First-principles data

Task: estimate the HSE06 result for the Hf–H complex (Hf_Y–H_i) in cubic Y2O3 (Ia-3) (charge -1, spin 1/2, on the Y site with 6 O at a mean 2.28 Å, about C1 symmetry, nucleus: Y with 6 O at 2.23 to 2.45 Å, with the most spin) (remark: hardly checked against measurements for such a metal; the orbital term is left out, and may be large; the isotropic part lacks core polarization).
Answer: ⁸⁹Y principal hyperfine coupling constant (smallest in magnitude) -30.7 MHz, ⁸⁹Y hyperfine A-tensor eigenvalue of second-largest magnitude -32.0 MHz and largest-magnitude principal value of the ⁸⁹Y hyperfine tensor -42.5 MHz

Q: What does HSE06 give for the Ga–Y complex (Ga_Al–Y_Al) in wurtzite AlN (charge +1, spin 1/2, about C1 symmetry, nucleus: Y with 5 N at 2.14 to 2.85 Å, part of the defect, 2.2 Å from the atom with the most spin) (remark: the isotropic part lacks core polarization)?
A: The ⁸⁹Y principal hyperfine coupling constant (smallest in magnitude) is -3.29 MHz, the ⁸⁹Y hyperfine A-tensor eigenvalue of second-largest magnitude is -3.77 MHz and the largest-magnitude principal value of the ⁸⁹Y hyperfine tensor is -43.7 MHz.